Computed values

Ca$_2$Sn$_3$O$_8$ (space group C2/m) was studied in DFT-PBEsol, where its Debye temperature from elastic constants equals 422.4 K. Within DFT-PBEsol, Hf$_4$NbCrN$_6$ (space group Amm2) is found to have a Debye temperature from elastic constants of 508.8 K. Within optPBE-vdW, carbon monoxide (space group Fm$\bar{3}$m) is found to have a Debye temperature from elastic constants of 1035 K. Experiment gives CO (α, Pa-3) a Debye temperature of 103.3 K (calorimetric, low-temperature limit). TiNi$_5$ (space group C2/m) was studied in PET-OMat-S (machine-learned potential), where its Debye temperature from elastic constants equals 448.6 K. Mg$_2$TeCl$_2$ (space group P$\bar{3}$m1) was studied in rev-vdW-DF2, where its Debye temperature from elastic constants equals 253.8 K. Within hybrid DFT (HSE06), La$_4$GeAsTe$_2$ (space group P2/m) is found to have a Debye temperature from elastic constants of 251.1 K. Within hybrid DFT (HSE06), Ga$_2$B$_2$As$_3$Sb (space group P3m1) is found to have a Debye temperature from elastic constants of 360.3 K. Rh$_5$Sn$_3$ (space group Cmmm) was studied in DFT-PBEsol, where its Debye temperature from elastic constants equals 359.3 K.